DFT results

vdW-DF-cx predicts that a (001)-oriented surface of TaTiSb in I4/mmm, No. 139 (7.1 Å slab) has a work function of 3.36 eV.